compound  system  theory  remark  result
amorphous ZnSnO3  interstitial B, mean over sites  DFT (r2SCAN)  the same calculation in HSE06 failed its lab check; a learned potential made the glass; only 3 of 6 sites gave a value  (3+/+) defect level above the top of the valence band 1.17 eV
O₆₆.₆₇Zr₁₆.₆₇Si₁₆.₆₇ glass  Si-site P (PSi), mean over sites  hybrid DFT (HSE06)  this method failed its lab check; a learned potential made the glass  (+/-) defect level above the top of the valence band 4.22 eV; (+/-) defect level below the bottom of the conduction band 1.35 eV
O₆₆.₆₇Hf₁₆.₆₇Si₁₆.₆₇ glass  Hf-site Ir (IrHf), mean over sites  hybrid DFT (HSE06)  this method failed its lab check; a learned potential made the glass  (2-/3-) defect level above the top of the valence band 4.50 eV; (2-/3-) defect level below the bottom of the conduction band 1.44 eV; (-/3-) defect level above the top of the valence band 4.28 eV; (-/3-) defect level below the bottom of the conduction band 1.66 eV
O₆₆.₆₇Te₃₃.₃₃ glass  Te-site Sr (SrTe), mean over sites  DFT (r2SCAN)  the same calculation in HSE06 failed its lab check; a learned potential made the glass  (0/-) defect level above the top of the valence band 1.59 eV; (-/2-) defect level above the top of the valence band 0.61 eV; (0/2-) defect level above the top of the valence band 1.10 eV
O₆₀Al₄₀ glass  Cl in an interstitial position (Clᵢ), mean over sites  DFT (r2SCAN)  the same calculation in HSE06 failed its lab check; a learned potential made the glass  (+/0) defect level above the top of the valence band 0.85 eV; (0/-) defect level above the top of the valence band 0.49 eV; (+/-) defect level above the top of the valence band 0.67 eV
O₇₁.₄₃Ta₂₈.₅₇ glass  Ta-site Co (CoTa), mean over sites  DFT (r2SCAN)  the same calculation in HSE06 failed its lab check; a learned potential made the glass  (0/-) defect level above the top of the valence band 0.83 eV; (-/2-) defect level above the top of the valence band 1.25 eV; (2-/3-) defect level above the top of the valence band 2.20 eV; (3-/4-) defect level above the top of the valence band 4.00 eV; (0/2-) defect level above the top of the valence band 1.04 eV
Al₅₀N₅₀ glass  Al-site Si (SiAl), mean over sites  hybrid DFT (HSE06)  this method failed its lab check in oxides; a learned potential made the glass; the carrier often lies away from the defect  (+/0) defect level above the top of the valence band 2.96 eV; (+/0) defect level below the bottom of the conduction band 0.56 eV
amorphous Y2O3  Cl on O's site, mean over sites  hybrid DFT (HSE06)  this method failed its lab check; a learned potential made the glass; the carrier often lies away from the defect  (+/0) defect level above the top of the valence band 4.59 eV; (+/0) defect level below the bottom of the conduction band 0.61 eV; (0/-) defect level above the top of the valence band 4.62 eV; (0/-) defect level below the bottom of the conduction band 0.57 eV; (+/-) defect level above the top of the valence band 4.61 eV; (+/-) defect level below the bottom of the conduction band 0.59 eV
O₆₀La₂₀Al₂₀ glass  Ti in an interstitial position (Tiᵢ), mean over sites  DFT (r2SCAN)  the same calculation in HSE06 failed its lab check; a learned potential made the glass  (3+/0) defect level above the top of the valence band 3.35 eV
amorphous ZrO2  Ag on Zr's site, mean over sites  hybrid DFT (HSE06)  this method failed its lab check; a learned potential made the glass  (0/-) defect level above the top of the valence band 0.95 eV; (0/-) defect level below the bottom of the conduction band 4.26 eV; (-/2-) defect level above the top of the valence band 1.92 eV; (-/2-) defect level below the bottom of the conduction band 3.29 eV; (2-/3-) defect level above the top of the valence band 2.31 eV; (2-/3-) defect level below the bottom of the conduction band 2.89 eV
O₆₆.₆₇Si₃₃.₃₃ glass  Si-site Bi (BiSi), mean over sites  hybrid DFT (HSE06)  this method failed its lab check; a learned potential made the glass; HSE06 spreads holes too much in silica  (+/0) defect level above the top of the valence band 1.80 eV; (+/0) defect level below the bottom of the conduction band 5.69 eV; (0/-) defect level above the top of the valence band 2.86 eV; (0/-) defect level below the bottom of the conduction band 4.64 eV
O₆₆.₆₇Ti₃₃.₃₃ glass  Ti-site In (InTi), mean over sites  DFT (r2SCAN)  the same calculation in HSE06 failed its lab check; a learned potential made the glass  (0/-) defect level above the top of the valence band 0.51 eV; (-/2-) defect level above the top of the valence band 3.04 eV; (2-/3-) defect level above the top of the valence band 2.92 eV; (-/3-) defect level above the top of the valence band 2.98 eV
O₆₆.₆₇Sn₃₃.₃₃ glass  Cl in an interstitial position (Clᵢ), mean over sites  hybrid DFT (HSE06)  this method failed its lab check; a learned potential made the glass  (0/-) defect level above the top of the valence band 1.73 eV; (0/-) defect level below the bottom of the conduction band 0.58 eV; (+/-) defect level above the top of the valence band 2.07 eV; (+/-) defect level below the bottom of the conduction band 0.24 eV
amorphous La2O3  Ge on La's site, mean over sites  DFT (r2SCAN)  the same calculation in HSE06 failed its lab check; a learned potential made the glass  (+/0) defect level above the top of the valence band 3.18 eV; (0/-) defect level above the top of the valence band 1.32 eV; (+/-) defect level above the top of the valence band 2.25 eV
O₆₃.₆₄Zr₁₈.₁₈Al₁₈.₁₈ glass  Zr-site La (LaZr), mean over sites  hybrid DFT (HSE06)  this method failed its lab check; a learned potential made the glass; the carrier often lies away from the defect  (0/-) defect level above the top of the valence band 1.15 eV; (0/-) defect level below the bottom of the conduction band 4.12 eV
O₆₀Sc₄₀ glass  N in an interstitial position (Nᵢ), mean over sites  hybrid DFT (HSE06)  this method failed its lab check; a learned potential made the glass  (+/3-) defect level above the top of the valence band 2.79 eV; (+/3-) defect level below the bottom of the conduction band 2.67 eV
amorphous HfAl2O5  Ce on Hf's site, mean over sites  hybrid DFT (HSE06)  this method failed its lab check; a learned potential made the glass  (+/0) defect level above the top of the valence band 0.64 eV; (+/0) defect level below the bottom of the conduction band 5.09 eV; (0/-) defect level above the top of the valence band 3.15 eV; (0/-) defect level below the bottom of the conduction band 2.58 eV
amorphous WO3  electrons trapped by the film itself, mean over sites  hybrid DFT (HSE06)  this method failed its lab check; a learned potential made the glass  (0/-) defect level above the top of the valence band 3.38 eV; (0/-) defect level below the bottom of the conduction band 0.39 eV; (0/2-) defect level above the top of the valence band 3.60 eV; (0/2-) defect level below the bottom of the conduction band 0.17 eV
amorphous La2Hf2O7  interstitial Li, mean over sites  DFT (r2SCAN)  the same calculation in HSE06 failed its lab check; a learned potential made the glass  (+/0) defect level above the top of the valence band 3.67 eV
O₄₅.₄₅Hf₁₈.₁₈Si₁₈.₁₈N₁₈.₁₈ glass  interstitial N (Nᵢ), mean over sites  DFT (r2SCAN)  the same calculation in HSE06 failed its lab check in oxides; a learned potential made the glass  (+/0) defect level above the top of the valence band 1.22 eV; (0/-) defect level above the top of the valence band 1.54 eV; (-/2-) defect level above the top of the valence band 1.94 eV; (2-/3-) defect level above the top of the valence band 1.30 eV; (+/-) defect level above the top of the valence band 1.38 eV; (0/2-) defect level above the top of the valence band 1.74 eV
N₅₇.₁₄Si₄₂.₈₆ glass  Si-site As (AsSi), mean over sites  hybrid DFT (HSE06)  this method failed its lab check in oxides; a learned potential made the glass  (+/0) defect level above the top of the valence band 2.39 eV; (+/0) defect level below the bottom of the conduction band 1.82 eV; (0/-) defect level above the top of the valence band 1.82 eV; (0/-) defect level below the bottom of the conduction band 2.39 eV; (+/-) defect level above the top of the valence band 2.11 eV; (+/-) defect level below the bottom of the conduction band 2.10 eV
O₇₁.₄₃Nb₂₈.₅₇ glass  Na in an interstitial position (Naᵢ), mean over sites  DFT (r2SCAN)  the same calculation in HSE06 failed its lab check; a learned potential made the glass  (+/0) defect level above the top of the valence band 3.11 eV
O₆₀Ga₄₀ glass  Ga-site P (PGa), mean over sites  hybrid DFT (HSE06)  this method failed its lab check; a learned potential made the glass  (2+/0) defect level above the top of the valence band 3.50 eV; (2+/0) defect level below the bottom of the conduction band 0.25 eV
amorphous Si2N2O  Eu on Si's site, mean over sites  hybrid DFT (HSE06)  this method failed its lab check in oxides; a learned potential made the glass  (-/2-) defect level above the top of the valence band 3.48 eV; (-/2-) defect level below the bottom of the conduction band 1.21 eV